crystal & case & functional & remark & quadrupole coupling eQVzz/h of ⁶⁹Ga [MHz] & net spin on the atom (in its Voronoi cell) [electrons] \\
\hline
hexagonal GaN & vacancy–cadmium defect pair (VN–CdGa), charge +1, spin 1/2, about Cs symmetry, nucleus: Ga with 4 N at 1.93 to 1.99 Å, 5.16 Å from the atom with the most spin & r2SCAN on HSE06 geometries & this charge is never the stable one & 14.0 & 0.004 \\
monoclinic Ga$_2$O$_3$ & zinc–aluminum defect pair (ZnGa–AlGa), charge 0, spin 1/2, on the Ga site with 4 O at a mean 1.84 Å and the Ga site with 6 O at a mean 2.00 Å, about C1 symmetry, nucleus: Ga with 4 O at 1.81 to 1.91 Å, 1.91 Å from the atom with the most spin & DD-PBE0 on HSE06 geometries & - & 29.9 & -0.006 \\